DFT results

1T-Sc2CCl2
functional: r²SCAN+D3(BJ)
calculated band gap: 1.12 eV

V2Bi5O12 (space group C2/m), ferromagnetic
functional: HSE12s
largest spin moment on one atom: 0.618 μB

RuCoCuAl (space group P4mm), +4.5% [001]/[110] shear strain
functional: PBEsol+SOC
density of states within about 0.2 eV of the Fermi level: 1.181 states/eV per atom
largest spin moment on one atom: 1.018 μB
largest orbital moment on one atom, in size: 0.066 μB

RuNi2Pt2Pd (space group P4/mmm)
functional: PET-OMat-S (machine-learned potential)
volume: 13.7 Å³ per atom

TaNbVN3 (space group P3m1), (0001)-plane biaxial strain: +1.5%
functional: SCAN
density of states within about 0.2 eV of the Fermi level: 0.105 states/eV per atom

Cu3Sc3SiSe8 (space group P-4)
functional: LC-ωPBE
calculated smallest direct gap: 7.734 eV

Pd2ScTe3 (space group P-3m1)
functional: rev-vdW-DF2
remark: doubtful: it includes the strain energy of another functional's geometry
formation energy: -0.52 eV per atom

YRh2P2 (space group P4/nmm)
functional: SevenNet-l3i5 (machine-learned potential)
remark: without LO-TO splitting
highest zone-center phonon frequency: 373 cm⁻¹